First-principles data

## TaTiMoPt (I4/mmm, No. 139)
r2SCAN meta-GGA results
V/N: 16.2 Å3/atom

## PdF$_{5}$ (C2/c, No. 15), neutral fluorine-site vacancy (V$_\text{F}$) (site 2 of 3), 36-atom cell
rev-vdW-DF2 results
density of states N(E) averaged over approximately E$_{F}$ ± 0.4 eV: 0.900 states/eV per atom

## Cs$_{3}$PtO$_{4}$ (I4/mmm, No. 139)
DFT (PBEsol) results
density of states N(E) averaged over approximately E$_{F}$ ± 0.2 eV: 1.432 states/eV per atom
isotropic shear modulus μ (Hill approximation): 15.89 GPa
Young's modulus E in the Hill approximation: 41.22 GPa
single-crystal elastic constant C11: 76.32 GPa
single-crystal elastic constant C12: 37.42 GPa
single-crystal elastic constant C13: 17.31 GPa

## Nb$_{3}$V$_{2}$C$_{2}$N$_{3}$ (P3m1, No. 156), niobium-site molybdenum (Mo$_\text{Nb}$) (site 1 of 3), 1 in 12
HSE06 hybrid DFT results
density of states N(E) averaged over approximately E$_{F}$ ± 0.4 eV: 0.363 states/eV per atom